Computed values

We ran GW (G0W0 from HSE06) on Ruddlesden-Popper K3Zn2F7 and found that its computed E_g (direct) is 10.39 eV and its median optical excitation energy is 20.88 eV.